Calculated properties

Gd2MnN3 in Immm by r²SCAN -> bulk modulus 168 GPa